First-principles data

SnGe3Si2Sb8 (space group Pm)
functional: DFT (PBEsol)
average distance from the Sb site to the atoms in its nearest-neighbour shell: 2.680 Å

Ga2AlBSb4 (space group Pm)
functional: DFT (PBE)
average distance from the Sb site to the atoms in its nearest-neighbour shell: 2.562 Å